## S (P3221)
GGA-PBE results
B0: 6 GPa
experiment: S (orthorhombic, Fddd): bulk modulus 7.61 GPa